DFT results

Task: estimate the LAK ΔSCF on r2SCAN geometries result for an O atom (neighbours Zn at 1.87 Å (which has 4 O), In at 2.03 Å (4 O), In at 2.08 Å (5 O)) in reduced-density amorphous InGaZnO4 (ρ = 5.53 g cm⁻³) (quenched structure 6, no defects) (remark: not checked against measurements; a learned potential made the glass).
Answer: XPS chemical shift ΔEb of the O 1s level relative to its mean in the defect-free film -0.04 eV